Computed values

F in place of one Si atom in the top plane of the Si/Ti-terminated C54-TiSi2(131) surface, axes a < b < c, F relaxes off the site; rev-vdW-DF2; height of F above the clean surface's top atoms 1.02 Å; displacement of F from the lattice site 1.95 Å; distance from F to the nearest Ti 2.01 Å; Bader charge of F -0.74 e; largest displacement of a host atom 0.17 Å
amorphous In-Ga-O with In:Ga = 2:1, Ga atom (bonded to 5 O at 1.83 to 2.03 Å), defect-free, quenched sample 1; HSE06 on r²SCAN geometries (remark: such values missed their lab check; a learned potential made the glass); quadrupole coupling C_Q of ⁷¹Ga 6.7 MHz
RuCl2(CO)3* → RuCl(CO)3* + Cl* on Ru(0001); harmonic transition-state theory on RPBE//rev-vdW-DF2 (remark: it probably has a faster way to split; further bonds break past the saddle); log10 of the forward rate constant in s⁻¹ (200 °C) 12.2; log10 of the forward rate constant in s⁻¹ (300 °C) 12.2; log10 of the forward rate constant in s⁻¹ (400 °C) 12.2; log10 of the backward rate constant in s⁻¹ (300 °C, per site at unit coverages) 8.0; log10 of the reaction probability per collision from the gas (300 °C) 0.0
zinc-blende ZnS, H_i migration, path: the lowest for long-range travel, charge +1; hybrid DFT (HSE06) (remark: not checked against measurements); migration barrier 0.70 eV; migration volume (positive if pressure raises the barrier) -5.8 Å³; slope of the migration barrier with tensile biaxial strain in the (001) plane (minimum over orientations) 1 meV/%; slope of the migration barrier with tensile biaxial strain in the (001) plane (maximum over orientations) 65 meV/%; slope of the migration barrier with tensile strain under uniaxial stress along [110] (minimum over orientations) 1 meV/%; slope of the migration barrier with tensile strain under uniaxial stress along [110] (maximum over orientations) 61 meV/%
gas-phase reaction GeMe3(SMe) → GeMe3 + SMe; a collision-limit estimate on r²SCAN-D4//PBE0-D3(BJ) (remark: not checked against measurements); log10 of an upper bound on the high-pressure rate constant in s⁻¹ (200 °C) -16.2; log10 of an upper bound on the high-pressure rate constant in s⁻¹ (300 °C) -10.1; log10 of an upper bound on the high-pressure rate constant in s⁻¹ (400 °C) -5.9
SiCl on Si-terminated NbSi2(10-12); RPBE//rev-vdW-DF2 (remark: the same calculation in rev-vdW-DF2 missed its lab check); formation energy (against SiH4(g), HCl(g) and H2(g)) -1.16 eV
amorphous Ga-Zn-O with Ga:Zn = 1:1, O atom (bonded to 2 Ga and 2 Zn; 3.61 Å from the defect) at an O vacancy (charge +2; the missing O was bonded to 2 Ga and 2 Zn; nearest metals Ga at 2.5 Å, Zn at 2.6 Å, Zn at 3.0 Å, Ga at 3.1 Å and Zn at 3.1 Å); HSE06 on r²SCAN geometries (remark: such values missed their lab check; a learned potential made the glass); quadrupole coupling C_Q of ¹⁷O -3.40 MHz
monoclinic HfO2 (P21/c), carbon–carbon defect pair (C_O–C_O), charge -1, spin 1/2, on the O site with 4 Hf at a mean 2.20 Å and the O site with 3 Hf at a mean 2.08 Å, about C1 symmetry, nucleus: Hf with 6 O at 2.02 to 2.51 Å and 1 C at 2.23 Å, 2.23 Å from the atom with the most spin; PBEsol on HSE06 geometries (remark: hardly checked against measurements for such a metal; the orbital term is left out, and may be large; the isotropic part lacks core polarization); isotropic ¹⁷⁷Hf hyperfine coupling a -19.6 MHz; axial ¹⁷⁷Hf hyperfine coupling b (A∥ = a + 2b) 2.86 MHz
amorphous In-Ga-Zn oxide (In:Ga:Zn = 2:1:2), Zn atom (neighbours O at 1.97, 2.03, 2.03 and 2.09 Å; nearest metal In at 2.90 Å; 2.15 Å from the defect) at an O vacancy (charge +2; the missing O was bonded to 1 Ga and 3 Zn; nearest metals Ga at 2.1 Å, Zn at 2.2 Å, Zn at 2.3 Å, Zn at 2.7 Å and Zn at 3.2 Å); HSE06 ΔSCF on r²SCAN geometries (remark: not checked against measurements; a learned potential made the glass; includes a lasting rearrangement of the glass; without the cell's charged background, about 0.2 eV higher per unit of positive charge); core-level Zn 2p binding-energy shift (relative to its element's mean in the defect-free film) 0.36 eV
P21/c monoclinic phase of HfO2 with Mg dopants at 3.12% of cation sites and charge-neutralizing O vacancies at 1.56% of sites, clamped to the polar phase's (001) plane at -1% biaxial strain, in its own lowest orientation, one quasi-random Hf31MgO63 cell; DFT (PBEsol) (remark: not checked against measurements); energy relative to the polar Pca21 film -49.8 meV per formula unit
amorphous InGaZnO4 of low density (5.53 g/cm³), O atom (neighbours In at 2.13 Å (which has 4 O), In at 2.21 Å (4 O), In at 2.28 Å (5 O), In at 2.29 Å (6 O); 3.08 Å from the defect) at an O vacancy (charge +1; the missing O was bonded to 4 In; nearest metals In at 2.2 Å, In at 2.3 Å, In at 2.5 Å, In at 2.5 Å and Ga at 3.5 Å); HSE06 on r²SCAN geometries (remark: a learned potential made the glass; this form is never the stable one in HSE06); net s spin on the atom (in its PAW sphere) 0.012 electrons; net p spin on the atom (in its PAW sphere) 0.092 electrons
a-SiOC (9 at.% C, H-free, Si42C10O64 supercell), reaction Si-C + HF → Si-F + H-C of one molecule with one Si-C bond, at one 2.05 Å bond picked for a low transition state, with the attacked Si bonded to 2 O and 2 C, and the leaving C to 4 Si at angles of 100°, 101° and 113° to the bond, with the molecule beside it, before it reacts; r²SCAN+rVV10 (remark: the glass is a bond-switching model); Bader charge of the attacked Si 2.95 e; Bader charge of the leaving C -2.66 e; Bader charge of the molecule's F -0.78 e; Bader charge of the transferred H 0.75 e
gas-phase ligand-exchange reaction SiF4 + Al(CH3)2Cl → SiClF3 + Al(CH3)2F; ωB97X-D3(BJ); Si-Cl distance (new bond in the first product) 2.00 Å; Si-Cl Mayer bond order (new bond in the first product) 1.28; Hirshfeld charge on the Si in the first product 0.59 e; Al-F distance (new bond in the second product) 1.67 Å; Al-F Mayer bond order (new bond in the second product) 1.06; Hirshfeld charge on the Al in the second product 0.65 e
clean (110) surface of In0.5Ga0.5P, reaction AsH3(g) → AsH2* + H* (dissociative adsorption; AsH2 goes to the Ga atom and H to the P atom) at two bonded surface atoms (bare Ga and bare P), 1.36 nm² cell; rev-vdW-DF2//r²SCAN+rVV10 (remark: not checked against measurements; one random arrangement of the alloy); adsorption energy before reaction (negative if bound) -0.52 eV; reaction energy (from the separated reactants to the product) -0.85 eV
clean (100)-oriented TiN surface, reaction [C6H18NSi2]* + Ru(EtCp)2 → EtCp* + [C6H18NSi2]Ru(EtCp)* (Ru(EtCp)2 = bis(ethylcyclopentadienyl)ruthenium) at a full inhibitor layer of hexamethyldisilazane (bound by SiMe3(NHSiMe3) → Si2C6H18N* + ½ H2; 1.7 per nm²), less one molecule per cell,, 1.78 nm² cell, gas at 10 Pa; transition-state theory on optB88-vdW//r²SCAN+rVV10 (remark: not checked against measurements; from a constrained structure, not a true saddle; its electronic state is in doubt; with estimated vibrations); log10 of the rate constant of the reaction from the adsorbed state in s⁻¹ (250 °C) -18.8
gas-phase addition pathway from Nb((CH3)3CN)(N(CH3)2)3 + H2O to Nb((CH3)3CNH)(N(CH3)2)3(OH); ωB97X-D3(BJ); Hirshfeld charge on the Nb in the first reactant 0.78 e; H-O distance (reacting bond in the second reactant) 0.96 Å; H-O Mayer bond order (reacting bond in the second reactant) 1.00